Task: estimate the GGA-PBEsol result for wurtzite GaN with B on 4.17% of the cation sites ((0001) film at -1% biaxial strain, one quasi-random Ga46B2N48 cell, uniform polarization reversal through the layered hexagonal structure).
Answer: spontaneous polarisation along c, taken as half the switched charge 140.2 μC/cm²

Q: What does r2SCAN ΔSCF on r2SCAN+rVV10 geometries give for an O atom (bonded to 3 Co of the surface; one of 3 alike) of reacted O3 (split into 3 × O (on Co)) on clean (0001) surface of cobalt (coverage = 1.19/nm2) (remark: not checked against measurements; other products may be lower)?
A: The O 1s binding energy plus the adsorbate-free surface's work function, minus the same level's binding energy for O bonded to O in gas-phase O₃ is -7.52 eV, the initial-state O 1s CLS vs O bonded to O in O₃(g), with the adsorbate-free surface work function Φ added is -2.45 eV and the final-state contribution ΔE_final to the O 1s BE shift from O bonded to a neighboring O in gaseous O₃ (vacuum-referenced by adding the adsorbate-free surface's work function) is -5.07 eV.

Q: What does r2SCAN+rVV10 give for the etch step H2O2(g) → H2O (near the surface, with no covalent bond to it) + O (on a further Si and its neighbour Si), with the surface's Si-Si parted (the first reaction of H2O2 near the Si-Si dimer bond of (*Si)2(*SiH)SiH; biaxially strained by +2%) on Si(100)-(2×1), with one H on each dimer atom (1.23 nm² cell)?
A: The Δμz per cell (TS − initial surface, z pointing out of the surface) is 0.07 e Å, the transition-state Hirshfeld charge of the reacting silicon atom is 0.10 e and the change in surface-normal dipole per cell with products adsorbed vs. the pre-reaction surface (outward positive) is 0.15 e Å.

Task: estimate the r2SCAN-D4/SMD//B3LYP-D4 result for Si nitride Si-N bond cleavage by H₃PO₄ + H₃O⁺ (SiF₃-NHSiH₃ cluster, water as solvent) (extra explicit H2O: 3, etchant: 1 mol/L, preassociated, mechanism: associative) (remark: this method missed its lab check; the change with temperature is unreliable; ωB97M-V's Si-N barriers are far below those from measured etch rates).
Answer: log10 of the per-bond transition state theory rate in s⁻¹ at 80 °C with 1 M preformed etchant complex 5.1 and log10 of the per-bond transition state theory rate in s⁻¹ at 160 °C with 1 M preformed etchant complex 6.7

Task: estimate the HSE result for a N self-interstitial in β-silicon nitride (spin state with total moment 1 μB for defect charge 0 and 0 μB for defect charge -1, metastable form of the defect at charge 0).
Answer: ΔQ (0/-1) 2.36 amu^½ Å and largest atom displacement on changing charge state, 0/-1 0.34 Å

Task: estimate the RPBE result for Ni substituting for Cu at the (101)[010] symmetric tilt grain boundary in θ-CuAl2 (one solute atom per 0.92 nm²) (remark: not checked against measurements; a lower structure of the clean boundary exists).
Answer: Rice-Wang embrittlement energy per solute atom, signed negative for embrittlers and positive for cohesion enhancers, solute at its lowest-energy site on either fracture surface 0.09 eV

Task: estimate the PBEsol ΔSCF on r2SCAN+rVV10 geometries result for an O atom (in Cl3HfOZn; bonded to Zn and Hf) of the adsorbed product of the step Zn-O-H* + HfCl4 → Zn-O-HfCl3* + HCl (earlier: ZnMe2 binds at O-H and loses Me as CH4, then H2O replaces the grafted group's Me with OH, releasing CH4) on OH-terminated α-cristobalite SiO₂(101) bearing 4.9 single Si–OH groups per square nanometer (coverage = 0.61/nm2) (remark: its lab check passed, but had no case like this; the product may have lower forms).
Answer: O 1s binding energy (referenced to the vacuum level of the adsorbate-free surface, calibrated to one measured line) 536.60 eV and O 1s relative binding energy (substrate line set to zero) -1.34 eV

Q: What does optB88-vdW//PBE0-D3(BJ) give for the gas-phase reaction MoCl4 → MoCl3 + Cl?
A: The ΔH_298K of reaction is 359.4 kJ/mol.

Task: estimate the r2SCAN+rVV10//rev-vdW-DF2 result for the elementary step SiH₃SiH₂* → SiH₃* + SiH₂* over the Si termination of C49-TiSi₂(021) indexed with a < c < b (remark: the same calculation in rev-vdW-DF2 missed its lab check).
Answer: barrier height from the adsorbed reactant to the transition state 0.50 eV

Q: What does B2GP-PLYP-D3(BJ)//ωB97X-D3(BJ) give for the gas-phase ion-pair formation e⁻ + RhCp(PMe3) → RhCp⁻ + PMe3⁺ + e⁻ (remark: not checked against measurements; a ground state's spin is unsure)?
A: The thermochemical onset at 0 K is 9.20 eV.

Task: estimate the dielectric-dependent range-separated hybrid r2SCAN result for Mn on W's site in free-standing monolayer 2H-WSe2 (remark: such values missed their lab check).
Answer: (+/0) level relative to the valence band maximum 0.83 eV, (+/0) level's depth below the conduction band minimum 1.75 eV, Fermi-level position of the +1/0 charge-state transition, with the vacuum level as zero -4.94 eV, (0/-) level relative to the valence band maximum 1.64 eV, (0/-) level's depth below the conduction band minimum 0.94 eV and Fermi-level position of the 0/-1 charge-state transition, with the vacuum level as zero -4.12 eV

Q: What does PBE0-D3(BJ)/SMD//B3LYP-D4 give for the aqueous oxidation of the Si-H bond of Si(OSiH3)2(SiH3)-H (a cluster model of silicon's native oxide) by HO2⁻ (microsolvated by 3 additional H2O, c(etchant) = 1 mol/L, oxidation in multiple steps) (remark: this method missed its lab check)?
A: The Gibbs free energy of activation ΔG‡ at 25 °C for the greatest climb from the reactants or any previously reached minimum is 40.4 kJ/mol and the log10 of the pseudo-first-order Eyring rate constant per bond in s⁻¹ at 25 °C and 1 mol/L etchant is 5.7.